Computed values

## ZnCdO2 (010) in Cmc21, orthorhombic, slab thickness = 12.6 Å
HSE12 results
calculated band gap: 1.73 eV

## Ir4Ag2Ni in Cm, monoclinic
MS-PBEl results
D(E) averaged from about 0.4 eV below to about 0.4 eV above E_F: 1.140 states/eV per atom

## AuHf4S8 in I-4m2, tetragonal, neutral gold on the hafnium site, 26-atom simulation cell
r2SCAN+rVV10 results
D(E) averaged from about 0.4 eV below to about 0.4 eV above E_F: 0.153 states/eV per atom

## TiRhPtZn in I-4m2
r2SCAN+rVV10 results
remark: doubtful: it includes the strain energy of another functional's geometry
E_f: -0.88 eV atom⁻¹